Calculated properties

* WC in P-6m2, No. 187, WC-type structure, in shear on (0001) along [2-1-10], other stresses relaxed: DFT (r2SCAN) (remark: past the first instability in r2SCAN) length of the most stretched W–C bond at 17.5% shear strain 2.406 Å, length of the most stretched W–C bond at 21% shear strain 2.455 Å, length of the most stretched W–C bond at 24.5% shear strain 2.506 Å, length of the most stretched W–C bond at 26.2% shear strain 2.532 Å, length of the most stretched W–C bond at 28% shear strain 2.559 Å